Crystal & Symmetry & Method & Result & expt. \\
\hline
Hg$_{2}$GaTe$_{3}$I & Cm, no. 8 & r²SCAN+rVV10 & density 6.63 g cm⁻³; decomposition energy ΔE$_{d}$ (compound minus competing phases) 37 meV atom⁻¹; cohesive energy E$_{c}$ 2.21 eV atom⁻¹ & - \\
RbLi6SbO6 & R-3m & r2SCAN & density 4.02 g cm⁻³; decomposition energy ΔE$_{d}$ (compound minus competing phases) -51 meV atom⁻¹; cohesive energy E$_{c}$ 4.14 eV atom⁻¹ & - \\
NdLuSc2O6 & Pmc21 & r2SCAN & density 6.75 g cm⁻³; decomposition energy ΔE$_{d}$ (compound minus competing phases) 33 meV atom⁻¹ & - \\
Sr$_{5}$Sb$_{2}$O$_{2}$ & Ima2, no. 46 & r²SCAN+rVV10 & density 4.50 g cm⁻³; decomposition energy ΔE$_{d}$ (compound minus competing phases) 68 meV atom⁻¹; cohesive energy E$_{c}$ 4.36 eV atom⁻¹ & - \\
Hg$_{2}$SbOF$_{6}$ & Fd$\bar{3}$m, no. 227 & r²SCAN+rVV10 & density 7.49 g cm⁻³; decomposition energy ΔE$_{d}$ (compound minus competing phases) 25 meV atom⁻¹; cohesive energy E$_{c}$ 3.14 eV atom⁻¹; Fermi-level density of states 0.02 per eV per atom & - \\
CdZn$_{2}$TeBr$_{4}$ & I$\bar{4}$m2, no. 119 & r2SCAN & density 4.50 g cm⁻³; cohesive energy E$_{c}$ 2.33 eV atom⁻¹ & - \\
KCoMn$_{2}$O$_{6}$ & P$\bar{1}$, no. 2 & r²SCAN+U & density 4.48 g cm⁻³; decomposition energy ΔE$_{d}$ (compound minus competing phases) 45 meV atom⁻¹ & - \\
Sr$_{2}$Mn$_{2}$OSe$_{2}$F$_{2}$ & I4/mmm, no. 139 & r2SCAN & density 5.11 g cm⁻³; decomposition energy ΔE$_{d}$ (compound minus competing phases) -9 meV atom⁻¹; cohesive energy E$_{c}$ 4.77 eV atom⁻¹ & - \\
Tl2PbO2 & Cm & rev-vdW-DF2 & density 10.02 g cm⁻³; Fermi-level density of states 0.016 per eV per atom & - \\
CaPt$_{3}$S$_{4}$ & Pm$\bar{3}$n, no. 223 & r2SCAN & density 8.58 g cm⁻³; decomposition energy ΔE$_{d}$ (compound minus competing phases) 71 meV atom⁻¹; cohesive energy E$_{c}$ 4.82 eV atom⁻¹ & - \\
HfVO$_{4}$ & Pca2$_{1}$, no. 29 & r²SCAN+U & density 7.63 g cm⁻³; decomposition energy ΔE$_{d}$ (compound minus competing phases) 24 meV atom⁻¹ & - \\
zinc-blende ScN & F-43m & r2SCAN & density 3.39 g cm⁻³; cohesive energy E$_{c}$ 6.24 eV atom⁻¹ & ScN (cubic, Fm-3m): density 4.21 g/cm³ (theoretical density); ScN (rock-salt, Fm-3m): cohesive energy 6.7 eV per atom \\